C at the grain boundary of a Σ7 (321)[-111] symmetric tilt bicrystal of fcc Cu, interstitial impurity, 1.05 impurity atoms per nm² | DFT-r2SCAN | smallest distance between an carbon atom and any copper atom 1.99 Å | Bader charge on the carbon solute -1.01 e | solute-induced expansion normal to the boundary (relative to the clean boundary) 0.02 Å